Computed values

| Compound | Space group | Case | Method | Remark | Result |
|---|---|---|---|---|---|
| MgGa4O7 | #15 | native O interstitial (O_{i}), in the growth that favours it most | r2SCAN with HSE06 band edges | - | formation energy ΔE_f with the Fermi level at the center of the bandgap 2.97 eV |
| Sr2Pd | C2/m | - | r2SCAN+rVV10 | - | monolayer thickness excluding van der Waals radii 3.54 Å; repeat distance per layer in the bulk 6.96 Å; distance of closest approach between atoms of different layers 4.31 Å |
| RbZn2(BO3)Cl2 | #155 | vacancy on the O sublattice (V_{O}) | HSE06 | further charges may be stable | (2+/0) CTL above the VBM 2.37 eV; (2+/0) CTL below the CBM 3.24 eV |
| Rh3P2 | #115 | (111) slab, top layer P, then Rh | r2SCAN | - | half the trace of the surface stress tensor (tensile positive) 1.6 N/m |
| TiAu2 | I4/mmm | (001) surface, ending in Au over Ti | r2SCAN | - | vacuum work function 5.02 eV |
| Mg2AsN3 | #36 | (100) slab, top layer Mg, then N, from the bulk band edges | HSE06 | - | ionisation energy 5.12 eV |
| BaTi4O9 (BT4) | #59 | C incorporated on the O sublattice (C_{O}), site 2b at 0.25 0.75 0.16 | r2SCAN with HSE06 band edges | further charges may be stable | (4+/2-) CTL above the VBM 3.18 eV; (4+/2-) CTL below the CBM 1.26 eV |
| Cu2HgSiTe2S2 | C2 | Al on Si's site | r2SCAN with HSE06 band edges | - | (0/1-) CTL above the VBM 0.02 eV; (0/1-) CTL below the CBM 0.99 eV |
| CuB2S4O16 | #2 | neutral vacancy on the B sublattice (V_{B}), B-rich | r2SCAN | - | defect formation energy (no ionic relaxation) 10.57 eV |
| Bi3InMo2O12 | #15 | vacancy on the In sublattice (V_{In}) | r2SCAN with HSE06 band edges | further charges may be stable | unpaired-electron count n_unp at a net charge of +2 1; unpaired-electron count n_unp at a net charge of +1 2; unpaired-electron count n_unp at a net charge of -3 0.00 |
| Ag2CdSnSe3S | #8 | (11-2) slab, top layer Se, then Sn, Se and Ag, from the bulk band edges | HSE06 | - | ionisation energy 5.78 eV |
| polar orthorhombic zirconium(IV) oxide | - | interstitial H atom (H_{i}), in the growth that favours it most | r2SCAN with HSE06 band edges | - | formation energy ΔE_f with the Fermi level at the center of the bandgap 0.87 eV |
| SrAlNbO5 | #15 | (110) slab, top layer Sr, then O, from the bulk band edges | r2SCAN | - | conduction band minimum below the vacuum level 0.63 eV |
| NpSbBr6 | C2 | - | r2SCAN+rVV10 | - | energy per unit area required to peel a layer from the bulk 10.5 meV Å⁻²; E_exf 59 meV per atom; ionization potential (IP) of the isolated layer 5.72 eV; monolayer electron affinity 3.82 eV |
| Ti5MoC6 | C2/m | (131) surface, ending in Ti5MoC6 over Ti5MoC6 | r2SCAN | - | half the trace of the surface stress tensor (tensile positive) 3.3 N/m |
| YCoGa | #62 | (001) slab, top layer Y, then Ga | r2SCAN | - | vacuum work function 2.45 eV |
| BeSiAsP | #24 | (110) slab, top layer BeSiAs2, then BeSiP2, from the bulk band edges | r2SCAN | - | ionisation energy 5.53 eV |
| KBH4 (potassium tetrahydridoborate) | #137 | (100) slab, top layer H, then KBH2 | r2SCAN | - | surface energy σ 0.25 J/m^2 |
| ordered Hf0.5Zr0.5O2 | #7 | complex of W incorporated on the Hf sublattice and Mg incorporated on the Hf sublattice (W_{Hf}–Mg_{Hf}), an ordered alloy | HSE06 | the host may rearrange around Mg_Hf(0) | pair binding energy (positive if bound) for neutral defects 5.28 eV |
| Fe2AlO4 spinel | - | (110) slab, top layer FeO2, then FeAlO2 | r2SCAN | - | vacuum work function 5.40 eV |
| Ba3As14 | P21/c | Te on As's site, site 4e at 0.39 0.56 0.82, in the growth that favours it most | r2SCAN+rVV10 with HSE06 band edges | - | formation energy ΔE_f with the Fermi level at the center of the bandgap 1.34 eV |
| YAg2GaS4 | #1 | vacancy on the Ga sublattice (V_{Ga}), site 1a at 0.43 0.55 0.52 | HSE06 | - | (1-/3-) CTL above the VBM 0.99 eV; (1-/3-) CTL below the CBM 0.77 eV |
| Sr2YAg5S6 | #12 | vacancy on the S sublattice (V_{S}), site 4i at 0.16 0 0.11 | DD-RSH-CAM | - | (2+/0) CTL above the VBM 0.92 eV; (2+/0) CTL below the CBM 1.83 eV; (0/1-) CTL above the VBM 2.63 eV; (0/1-) CTL below the CBM 0.13 eV |
| Sc2Nb3Si4 | Pnma | (010) surface, ending in Si over Sc | r2SCAN | - | out-of-plane displacement of outer silicon atoms (positive away from the slab centre) -0.06 Å |
| ordered Sb2Se1.5S1.5 | #26 | vacancy on the S sublattice (V_{S}), site 2b at 0.5 0.45 0.27 | HSE06 | further charges may be stable | (2+/0) CTL above the VBM 1.09 eV; (2+/0) CTL below the CBM 0.40 eV |
| Ba2AlNbO6 (barium aluminum niobate) | #225 | Al-on-Nb antisite defect (Al_{Nb}) | r2SCAN with HSE06 band edges | further charges may be stable | spectral width of the emission at room temperature (e⁻ capture, initial q = -1) 0.60 eV |
| Ca2PdO4 | #55 | Y incorporated on the Ca sublattice (Y_{Ca}), in equilibrium with the phases into which the crystal would decompose | r2SCAN with HSE06 band edges | further charges may be stable | formation energy ΔE_f with the Fermi level at the center of the bandgap 0.14 eV |
| cubic ZnIn2S4 | Fd-3m | (211) surface, ending in half a plane of InS2 over ZnInS2, from the bulk band edges | r2SCAN | - | conduction band minimum below the vacuum level 5.51 eV |
| HgTe0.257S0.743 | F-43m | random alloy | r2SCAN+rVV10 | - | mean Hg–Te NN distance 2.79 Å; mean Hg–S NN distance 2.57 Å |
| monoclinic hafnium(IV) oxide | #14 | diffusion of the N_{O}-V_{O} complex, singly positive | r2SCAN | - | migration energy barrier along the [1 -1 0] direction 2.29 eV; highest TS energy among impurity hops 2.26 eV; upper-bound migration barrier for 3D percolation 2.39 eV |
| BiMgVO5 | #14 | (010) slab, top layer O, then O | r2SCAN | - | filled surface-state position with respect to the VB maximum 0.35 eV; surface LUMO depth below the bulk conduction band minimum 0.21 eV; half the trace of the surface stress tensor (tensile positive) -0.2 N/m |
| WNiP | #189 | (10-10) slab, top layer W, then P | r2SCAN | - | out-of-plane displacement of outer tungsten atoms (positive away from the slab centre) -0.23 Å |